Q: What does r2SCAN give for O in place of As at the interface of Ag(110) on GaAs(110) (2.2×10¹⁴ per cm²) (remark: an idealized interface; this method failed its lab check on Si and Ge)?
A: The electron barrier is 0.50 eV and the hole barrier is 0.46 eV.

Task: estimate the r2SCAN with HSE06 band edges result for TiB2 on Ga2AsP(001) (remark: this method failed a lab check: a barrier's change between two contacts on one III–V crystal; this method failed a lab check: a barrier's change between two nitrides or other such compounds on Si or Ge).
Answer: electron barrier 0.91 eV and hole barrier 0.90 eV

Task: estimate the r2SCAN with HSE06 band edges result for Y on GaN(0001) (remark: this method failed its lab check).
Answer: electron barrier 0.81 eV and hole barrier 2.34 eV

Q: What does r2SCAN with HSE06 band edges give for a Hf contact to N-terminated diamond(100) (remark: this method failed its lab check)?
A: The electron barrier is 4.12 eV and the hole barrier is 1.18 eV.

Task: estimate the r2SCAN+rVV10 with HSE06 band edges result for ZnSiAs2(101) (I-42d) contacted by PtCoO2(01-12) (R-3m) (remark: this method failed a lab check: a barrier's change between two metals on one substrate).
Answer: electron barrier 1.14 eV and hole barrier 0.56 eV

Task: estimate the r2SCAN+rVV10 with HSE06 band edges result for the HfN(100)/1L-HfSe2 junction (remark: this method failed a lab check: a barrier's change between two contacts, against spectra).
Answer: electron barrier 0.129 eV and hole barrier 1.007 eV

Q: What does r2SCAN with HSE06 band edges give for a Pd3Pb contact to AlGaN2(0001) (remark: this method failed its lab check)?
A: The electron barrier is 1.75 eV and the hole barrier is 2.43 eV.

Q: What does r2SCAN+rVV10 with HSE06 band edges give for the interface between CuPd(110) and polar orthorhombic hafnia-type HfO2(210)?
A: The electron barrier is 3.08 eV.

Q: What does r2SCAN+rVV10 with HSE06 band edges give for AgScO2(0001) (R-3m) contacted by SrNbO3(100) (Pnma) (remark: this method failed a lab check: a barrier's change between two metals on one substrate)?
A: The electron barrier is 2.42 eV and the hole barrier is 1.10 eV.

Q: What does r2SCAN+rVV10 with HSE06 band edges give for the interface between Na(110) and baddeleyite-type HfO2(111)?
A: The electron barrier is 0.84 eV.

Task: estimate the r2SCAN+rVV10 with HSE06 band edges result for MoSe2(0001) (P6_3/mmc) contacted by FeCo(110) (Pm-3m) (remark: this method failed a lab check: a barrier's change between two metals on one substrate).
Answer: electron barrier 0.60 eV and hole barrier 0.80 eV

Task: estimate the r2SCAN+rVV10 with HSE06 band edges result for CuPd(110) on MoO3(100) (molybdite structure).
Answer: electron barrier 0.40 eV

Q: What does r2SCAN+rVV10 with HSE06 band edges give for P4/mmm MnIr(101) on P212121 BaGeO3(001) (remark: this method failed a lab check: a barrier's change between two metals on one substrate)?
A: The electron barrier is 0.34 eV and the hole barrier is 5.16 eV.

Task: estimate the r2SCAN+rVV10 with HSE06 band edges result for Bi2In4S9(100) (P2_1/m) contacted by NiSi2(110) (Fm-3m) (remark: this method failed a lab check: a barrier's change between two metals on one substrate).
Answer: electron barrier -0.10 eV and hole barrier 2.40 eV

Q: What does r2SCAN+rVV10 with HSE06 band edges give for the interface between Al(111) and La2O3(0001)?
A: The electron barrier is 1.48 eV.

Q: What does r2SCAN with HSE06 band edges give for a Gd3Si5 contact to diamond(100) (remark: this method failed its lab check; 4f levels left out)?
A: The electron barrier is 4.35 eV and the hole barrier is 0.95 eV.